DFT results

| compound | case | functional | remark | vertical charge transition level above the VBM of amorphous InGaZnO4 (charge -1 → -2) [eV] | relaxation energy after the vertical transition from charge -1 to -2 [eV] | ΔQ (-1/-2) [amu^½ Å] |
|---|---|---|---|---|---|---|
| interstitial O near the interface of amorphous Al2O3 on amorphous InGaZnO4 | 4.1 Å into the amorphous InGaZnO4 from interface 2, bonded to 1 Ga + 1 O + 1 Zn at charge 0, bonded to 1 Al + 2 In + 1 Zn at charge -2 | DFT-HSE06 | one site in one model; a metastable level; includes a wider rearrangement of the stack; not converged with the cell's size; its depth differs with its charge; this method missed its lab check; includes rebonding | 2.99 | 1.91 | 8.7 |